PBEsol on HSE06 geometries run on baddeleyite-type hafnium(IV) oxide, C-Ta pair (C(O)–Ta(Hf)), charge +2, spin 1/2, on the O site with 3 Hf at a mean 2.08 Å, about C1 symmetry, nucleus: Hf with 6 O at 2.06 to 2.24 Å and 1 C at 2.28 Å, 2.28 Å from the atom with the most spin (remark: hardly checked against measurements for such a metal; the isotropic part lacks core polarization) finished: isotropic hyperfine coupling constant of ¹⁷⁷Hf = -10.7 MHz, dipolar ¹⁷⁷Hf hyperfine coupling constant T (A∥ = a_iso + 2T) = 0.92 MHz